DFT results

At the ωB97X-D3(BJ) level, gaseous CuCl(NH3) (name: amminechlorocopper) shows a R_Cu–Cl of 2.091 Å, a R_Cu–N of 1.954 Å and a Cl–Cu–N valence angle of 180 degrees.

At the ωB97X-D3(BJ) level, the homogeneous gas-phase CuCl + CH3 reaction producing a free copper atom plus CH3Cl shows a length of the reacting Cu–Cl bond in the first reactant of 2.08 Å, a first-reactant Mayer bond order for the Cu–Cl bond that undergoes reaction of 0.94 and a net charge on the Cu atom in reactant 1 by Hirshfeld partitioning of 0.42 e.

According to ωB97X-D3(BJ), the gas-phase ligand exchange CuCl + Al(N(CH3)2)3 → Cu(N(CH3)2) + Al(N(CH3)2)2Cl has a length of the reacting Cu–Cl bond in the first reactant of 2.08 Å, a first-reactant Mayer bond order for the Cu–Cl bond that undergoes reaction of 0.94, a net charge on the Cu atom in reactant 1 by Hirshfeld partitioning of 0.42 e, an internuclear distance of the reacting Al–N bond in the second reactant of 1.78 Å, a Mayer bond index for the Al-N bond that reacts in the second reactant of 1.11 and a q_Hirshfeld(Al) in reactant 2 of 0.58 e.

According to ωB97X-D3(BJ), gaseous CuCl(NH3)⁺ (doublet, cation of: amminechlorocopper) has a R_Cu–Cl of 2.046 Å, a R_Cu–N of 1.959 Å and a Cl–Cu–N valence angle of 161 degrees.

According to ωB97X-D3(BJ), the entrance-channel complex of the gas-phase CuCl + Zn(C2H5)2 → Cu(C2H5) + Zn(C2H5)Cl exchange reaction (multiplicity = 1) has a scissile Cu–Cl bond distance of 2.09 Å, a Mayer bond order of the Cu–Cl bond broken in the reaction of 0.94, a scissile Zn–C bond distance of 2.09 Å, a Mayer bond order of the Zn–C bond broken in the reaction of 0.61, a Cu-C internuclear distance for the bond formed in going from reactants to products of 2.04 Å and a Cu-C Mayer bond order (bond formed by the reaction) of 0.48.

According to ωB97X-D3(BJ), the gas-phase protolysis Cu(dmap)2 + HCl → Cu(dmap)Cl + Hdmap (Hdmap: 1-dimethylamino-2-propanol, dmap: 1-dimethylamino-2-propoxide) has a Cu–Cl internuclear separation for the new bond in the first-listed product of 2.14 Å, a BO_Mayer(Cu–Cl) of the new bond in product 1 of 0.95, a q_Cu (Hirshfeld, product 1) of 0.57 e, a r_H–O (new bond in product 2) of 0.97 Å and a Mayer bond order between the newly bonded H and O atoms in the second product of 0.96.

At the ωB97X-D3(BJ) level, an intermediate minimum on the potential energy surface for the gas-phase ligand exchange CuCl + Al(CH3)3 → Cu(CH3) + Al(CH3)2Cl (singlet state, old and new bonds both present) shows a scissile Cu–Cl bond distance of 2.22 Å, a Mayer bond order of the Cu–Cl bond broken in the reaction of 0.59, a scissile Al–C bond distance of 2.30 Å, a Mayer bond order of the Al–C bond broken in the reaction of 0.44, a Cu-C internuclear distance for the bond formed in going from reactants to products of 2.00 Å and a Cu-C Mayer bond order (bond formed by the reaction) of 0.71.

According to ωB97X-D3(BJ), the gas-phase protolysis Cu(iPr-amd) + HCl → CuCl + HiPr-amd (HiPr-amd: N,N'-diisopropylacetamidine, iPr-amd: N,N'-diisopropylacetamidinate) has a Cu–Cl internuclear separation for the new bond in the first-listed product of 2.08 Å, a BO_Mayer(Cu–Cl) of the new bond in product 1 of 0.94, a q_Cu (Hirshfeld, product 1) of 0.42 e, a r_H–N (new bond in product 2) of 1.01 Å and a Mayer bond order between the newly bonded H and N atoms in the second product of 0.98.

According to ωB97X-D3(BJ), the reactant complex of the gas-phase insertion CuCl + SiCl2 → Cu(SiCl3) (singlet) has a scissile Cu–Cl bond distance of 2.10 Å, a Mayer bond order of the Cu–Cl bond broken in the reaction of 1.00, a Cu-Si internuclear distance for the bond formed in going from reactants to products of 2.17 Å, a Cu-Si Mayer bond order (bond formed by the reaction) of 1.02, a Si-Cl internuclear distance for the bond formed in going from reactants to products of 4.27 Å and a Si-Cl Mayer bond order (bond formed by the reaction) of 0.07.

According to PBE0-D3(BJ), gaseous CuCl(CNMe) (CNMe: methyl isocyanide) has a coordination bond length Cu-Cl, central atom to ligand of 2.069 Å, a coordination bond length Cu-C, central atom to ligand of 1.803 Å, an IAO atomic charge at the Cu centre of 0.62 e and a q(Cu) of the central atom from Bader analysis of 0.58 e.

At the ωB97X-D3(BJ) level, gaseous CuCl(N2)⁺ (doublet, cation of: chloro(dinitrogen)copper) shows a R_Cu–Cl of 2.076 Å, a centre-to-ligand Cu–N distance of 1.978 Å and a Cl–Cu–N valence angle of 172 degrees.

At the ωB97X-D3(BJ) level, the homogeneous gas-phase CuCl + SiH3 reaction producing a free copper atom plus SiH3Cl shows a length of the reacting Cu–Cl bond in the first reactant of 2.08 Å, a first-reactant Mayer bond order for the Cu–Cl bond that undergoes reaction of 0.94 and a net charge on the Cu atom in reactant 1 by Hirshfeld partitioning of 0.42 e.

At the ωB97X-D3(BJ) level, the first-order saddle point along the gas-phase silylation pathway from CuCl + SiH2Cl2 to Cu(SiHCl2) + HCl (singlet-state reaction) shows a bond-breaking Cu···Cl distance of 2.15 Å, a MBO of the breaking Cu–Cl bond of 0.81, a bond-breaking H···Si distance of 2.57 Å, a MBO of the breaking H–Si bond of 0.13, a bond-forming Cu···Si distance of 2.26 Å and a Mayer bond order of the incipient Cu···Si bond of 0.85.